DFT results

We ran r2SCAN on O vacancy with added H near the amorphous HfO$_2$/amorphous In$_3$GaZn$_2$O$_8$ interface (0.0 Å into the a-HfO$_2$ from interface 2) (remark: one site in one model; includes a wider rearrangement of the stack; a lower structure may be missing; the passivant doesn't stay bonded at the defect; not checked against measurements) and found that its reaction energy of passivation with H$_2$ as the atomic reservoir, E$_F$ at midgap of amorphous In$_3$GaZn$_2$O$_8$ (negative if exothermic) is -1.58 eV.
When oxygen vacancy with 2 incorporated hydrogen atoms near the interface of amorphous Al$_2$O$_3$ on amorphous InGaZnO$_4$ (0.6 Å into the a-Al$_2$O$_3$ from interface 1) is calculated with HSE06 (remark: one site in one model; a lower structure may be missing; the passivant doesn't stay bonded at the defect; not checked against measurements), the reaction energy of passivation with H$_2$ as the atomic reservoir, E$_F$ at midgap of amorphous InGaZnO$_4$ (negative if exothermic) is -2.75 eV.
When O vacancy with added H near the amorphous HfO$_2$/amorphous InGaZn$_4$O$_7$ interface (6.7 Å into the a-InGaZn$_4$O$_7$ from interface 1) is calculated with HSE06 (remark: one site in one model; a lower structure may be missing; the passivant doesn't stay bonded at the defect; includes a wider rearrangement of the stack; its depth differs with its charge; not checked against measurements), the reaction energy of passivation with H$_2$ as the atomic reservoir, E$_F$ at midgap of amorphous InGaZn$_4$O$_7$ (negative if exothermic) is -1.54 eV.
We ran HISS on C on Si's site with added H near the interface of SiO2 on Si(001) (3.8 Å into the Si from interface 1) (remark: one site in one model; not checked against measurements) and found that its passivation reaction energy referenced to molecular H$_2$ (E$_F$ at Si mid-gap, negative = exothermic) is 0.24 eV.
We ran r2SCAN on near-interface Si_Ga with added H in a-SiO$_2$/a-InGaZnO$_4$ (model 2) (4.2 Å into the a-InGaZnO$_4$ from interface 1) (remark: one site in one model; not checked against measurements) and found that its reaction energy of passivation with H$_2$ as the atomic reservoir, E$_F$ at midgap of amorphous InGaZnO$_4$ (negative if exothermic) is -1.01 eV.
We ran HSE06 on an O vacancy with added 2 H near the interface of orthorhombic Hf0.5Zr0.5O2(100) on amorphous SiO2 (0.3 Å from interface 1, on the orthorhombic Hf$_{0.5}$Zr$_{0.5}$O$_2$ side) (remark: one site in one model; the passivant doesn't stay bonded at the defect; not checked against measurements) and found that its passivation reaction energy (negative if exothermic) exchanging atoms with H2 molecules (Fermi level at mid-gap of orthorhombic Hf0.5Zr0.5O2) is -0.45 eV.
We ran HSE06 on the C_Si–H complex near the interface between SiO$_2$ and the polar faces of 4H-SiC (3.2 Å into the 4H-SiC from its (0001) silicon-face interface with SiO$_2$ (interface 1)) (remark: one site in one model; the passivant doesn't stay bonded at the defect; not checked against measurements) and found that its reaction energy ΔE for passivation with H$_2$ molecules as the atom reservoir (ΔE < 0 if exothermic, E$_F$ at midgap in 4H-SiC) is 0.17 eV.
We ran HSE06 on oxygen vacancy with 2 incorporated hydrogen atoms near the interface of amorphous HfO$_2$ on amorphous InGa$_3$Zn$_2$O$_8$ (0.1 Å into the a-HfO$_2$ from interface 2) (remark: one site in one model; the defect moves or rebonds away from this site; a lower structure may be missing; the passivant doesn't stay bonded at the defect; includes a wider rearrangement of the stack; not checked against measurements) and found that its reaction energy of passivation with H$_2$ as the atomic reservoir, E$_F$ at midgap of amorphous InGa$_3$Zn$_2$O$_8$ (negative if exothermic) is -2.60 eV.
When In vacancy with added H near the amorphous Al$_2$O$_3$/amorphous In$_3$GaZn$_2$O$_8$ interface (2.3 Å into the a-In$_3$GaZn$_2$O$_8$ from interface 1) is calculated with r2SCAN (remark: one site in one model; not checked against measurements), the reaction energy of passivation with H$_2$ as the atomic reservoir, E$_F$ at midgap of amorphous In$_3$GaZn$_2$O$_8$ (negative if exothermic) is -2.49 eV.
When an O vacancy with added H near the interface of amorphous HfO2 on monolayer WSe2 (2.0 Å into the amorphous HfO2 from interface 1) is calculated with HISS (remark: one site in one model; the defect moves or rebonds away from this site; includes a wider rearrangement of the stack; a lower structure may be missing; the passivant doesn't stay bonded at the defect; a nearby site is lower; a lower state of another sort isn't counted; an unsure charge correction; not checked against measurements), the passivation reaction energy (negative if exothermic) exchanging atoms with H2 molecules (Fermi level at mid-gap of monolayer WSe2) is -0.38 eV.
We ran r2SCAN on O vacancy with added H near the amorphous Al$_2$O$_3$/amorphous InGaZn$_4$O$_7$ interface (0.4 Å into the a-Al$_2$O$_3$ from interface 2) (remark: one site in one model; a nearby site is lower; a lower state of another sort isn't counted; includes a wider rearrangement of the stack; an unsure charge correction; a lower structure may be missing; the passivant doesn't stay bonded at the defect; not checked against measurements) and found that its reaction energy of passivation with H$_2$ as the atomic reservoir, E$_F$ at midgap of amorphous InGaZn$_4$O$_7$ (negative if exothermic) is -1.98 eV.
When V_O with 2 added H near the m-HfO$_2$(001)/a-SiO$_2$ interface (d = 1.5 Å from interface 1 into m-HfO$_2$) is calculated with r2SCAN (remark: one site in one model; not checked against measurements), the passivation reaction energy (negative if exothermic) exchanging atoms with H2 molecules (Fermi level at mid-gap of monoclinic HfO2) is -1.55 eV.